Computed values

Q: What does SevenNet-0 (machine-learned potential) give for Hf2ZrNbO8 (space group P-42m)?
A: The VRH shear modulus G is 38.61 GPa, the VRH-averaged elastic modulus E is 107.6 GPa, the stiffness matrix element C11 is 372.8 GPa, the stiffness matrix element C12 is 128.9 GPa, the stiffness matrix element C13 is 92.40 GPa and the stiffness matrix element C33 is 209.9 GPa.

Task: estimate the GGA-PBE result for a 2D sheet of MoS2.
Answer: calculated minimum direct energy gap 1.684 eV

Task: estimate the WC result for Na2SiO3 (space group #36) ((010) in-plane biaxial strain of -1%).
Answer: energy difference ΔE with respect to the unstrained lattice 0.902 meV/atom and average of the two in-plane principal stresses (tension taken as positive) -1.136 GPa

Q: What does MACE-MPA-0 (machine-learned potential) give for Al3PAsSb (space group P3m1)?
A: The formation energy is -0.4 eV atom⁻¹.